Simulation summary

| formula | theory | remark | segregation energy from its most stable site in bulk Ru (negative if bound) [eV] |
|---|---|---|---|
| P transport along the (10-13)/[1-210] symmetric tilt grain boundary in hexagonal close-packed Ru | r²SCAN | this method missed its lab check | -1.11 |